First-principles data

Within r2SCAN, BiCaCsBr<sub>6</sub> [P-31m] is found to have an average volume per atom of 40.5 Å^3/atom.